First-principles data

With vdW-DF-cx, we obtain for silver tetracyanoborate in P-43m, cubic (at 1.5 GPa) an electron effective mass of 2.77 m_e. Calculations on calcium iodide in Pnma, orthorhombic with DFT (r2SCAN) yield an electron effective mass of 0.78 m_e. Calculations on C<sub>4</sub>H<sub>8</sub>N<sub>10</sub>O<sub>8</sub> in P-1, triclinic (at 1.5 GPa) with HSE06+D3(BJ) (remark: doubtful) yield an electron effective mass of 3.92 m_e. Calculations on orthorhombic BaNiO₂ (barium nickel oxide) in Cmcm, no. 63 (biaxially strained by +2.4% in the (100) plane) with DFT (PBEsol) yield an electron effective mass of 1.33 m_e. With HISS, we obtain for C<sub>2</sub>H<sub>4</sub>O<sub>2</sub>SSe in Pc, monoclinic an electron effective mass of 1.04 m_e. With DFT (LDA), we obtain for Nb<sub>2</sub>Re<sub>2</sub>S<sub>7</sub>Te in Pm, monoclinic an electron effective mass of 0.60 m_e. With DFT (r2SCAN), we obtain for CdHgZn<sub>2</sub>S<sub>4</sub> in I-42m, tetragonal an electron effective mass of 0.15 m_e. Calculations on BaCaMnO<sub>4</sub> in Fmm2, orthorhombic with DFT (PBEsol) (remark: doubtful: it relaxed to a cell whose proportions differ from the given one's by over 8%) yield an electron effective mass of 0.39 m_e. Calculations on C<sub>2</sub>H<sub>2</sub>Cl<sub>4</sub> in P2<sub>1</sub>/c, monoclinic with r2SCAN+rVV10 (remark: doubtful) yield an electron effective mass of 7.53 m_e. With DFT (r2SCAN), we obtain for CdGa<sub>2</sub>AsPO<sub>7</sub> in R3, rhombohedral an electron effective mass of 0.77 m_e. With DFT (r2SCAN), we obtain for Na<sub>2</sub>LiAu<sub>3</sub>C<sub>6</sub> in R32, rhombohedral an electron effective mass of 0.30 m_e. With HSEsol, we obtain for KRuAlH<sub>6</sub> in P312, trigonal an electron effective mass of 0.87 m_e. Calculations on Sr<sub>4</sub>MgS<sub>5</sub> in I4/mmm, tetragonal with AM05 yield an electron effective mass of 0.44 m_e. With hybrid DFT (HSE06), we obtain for ZnInPTe in R3m an electron effective mass of 0.10 m_e. Calculations on 2H delafossite InAgO<sub>2</sub> with r2SCAN-L yield an electron effective mass of 0.30 m_e. Calculations on Tl<sub>2</sub>NaSbO<sub>4</sub> in I-4, tetragonal with DFT (r2SCAN) (remark: doubtful: it relaxed to a cell whose proportions differ from the given one's by over 8%) yield an electron effective mass of 0.72 m_e.